| compound | symmetry | case | theory | remark | surface energy σ [J/m^2] |
|---|---|---|---|---|---|
| ScGe (scandium monogermanide) | Cmcm | (010) face, 10.1 Å film | DFT (PBE) | - | 1.0 |
| TiTaCN | R3m | (112̄0) face, 9.2 Å film | r2SCAN meta-GGA | doubtful: it includes the strain energy of another functional's geometry | 3.1 |
| Ba₂LaNbO₆ | C2/m | (010) face, 9.2 Å film | DFT (PBEsol) | doubtful: it includes the strain energy of another functional's geometry | 1.2 |
| CuInSe₂ (copper indium selenide) | P3m1 | (112̄0) face, 6.1 Å film | DFT (PBE) | doubtful: it includes the strain energy of another functional's geometry | 0.2 |
| MgCdZn2Te4 | Cm | (010) surface, 6.6 Å film | DFT (PBEsol) | - | 0.3 |
| EuF2 | Fm-3m | (111) surface, 13.3 Å film | SevenNet-0 (machine-learned potential) | - | 0.3 |
| MoCo₂B₄ | Immm | (001) face, 12.3 Å film | DFT (PBEsol) | - | 2.7 |
| Ru₂GeSi | P2₁ | (100) face, 14.3 Å film | DFT (PBEsol) | - | 2.1 |
| HfWN₂ | P6̄m2 | (112̄0) face, 7.3 Å film | DFT (PBEsol) | - | 2.7 |
| GaAlN₂ | P3m1 | (112̄0) face, 9.4 Å film | SevenNet-l3i5 (machine-learned potential) | - | 1.9 |
| Ni₂ZnCu | Fm3̄m | (110) face, 8.0 Å film | DFT (PBE) | doubtful: it includes the strain energy of another functional's geometry | 1.6 |
| ilmenite zinc tin trioxide | - | (0001) face, 18.7 Å film | PBE+D3 | doubtful: it includes the strain energy of another functional's geometry | 1.0 |